NiTeBr in R3m, on the lattice of RhTeBr by r2SCAN+rVV10 -> mean density of states in a window of roughly ±0.2 eV centred on EF 0.447 states/eV per atom, average electron speed at the Fermi level 3.743 10⁵ m/s, spin polarization near the Fermi level 99.88 %, maximum local spin moment 0.924 μ_B
Ba3Zn2Sn4 in C2/m by HSE -> mean density of states in a window of roughly ±0.2 eV centred on EF 0.195 states/eV per atom
FeCo2Rh in I-4m2 by v2-sregTM -> mean density of states in a window of roughly ±0.2 eV centred on EF 0.966 states/eV per atom, average electron speed at the Fermi level 2.934 10⁵ m/s, spin polarization near the Fermi level -42.19 %, maximum local spin moment 2.722 μ_B
CaPtGa6 in P4/mmm, +1% biaxial strain in the (001) plane by GGA-PBEsol -> mean density of states in a window of roughly ±0.2 eV centred on EF 0.278 states/eV per atom, strain-induced change in total energy 0.765 meV atom⁻¹, mean in-plane stress σ∥ (positive = tensile) 0.876 GPa
RuCo3Al4 in P4/mmm by SCAN -> mean density of states in a window of roughly ±0.2 eV centred on EF 0.306 states/eV per atom
Nb7Ru in Im-3m, +3% uniaxial strain along [001] by AM05 -> mean density of states in a window of roughly ±0.2 eV centred on EF 1.093 states/eV per atom
MgHfZn in P4/nmm by r²SCAN -> mean density of states in a window of roughly ±0.2 eV centred on EF 0.467 states/eV per atom
TiPd2 in I4/mmm by WC -> mean density of states in a window of roughly ±0.2 eV centred on EF 0.716 states/eV per atom, average electron speed at the Fermi level 3.205 10⁵ m/s
In4AlN4As in I-4m2 by TPSS -> mean density of states in a window of roughly ±0.2 eV centred on EF 0.137 states/eV per atom
Ni4SnSb in P4mm, +1.5% shear strain between [001] and [110] by MS-PBEl -> mean density of states in a window of roughly ±0.2 eV centred on EF 0.674 states/eV per atom
PtAuPb2 in P-3m1 by r²SCAN -> mean density of states in a window of roughly ±0.2 eV centred on EF 0.439 states/eV per atom, average electron speed at the Fermi level 8.694 10⁵ m/s
ScHfAu4 in C2/m by r²SCAN -> mean density of states in a window of roughly ±0.2 eV centred on EF 0.198 states/eV per atom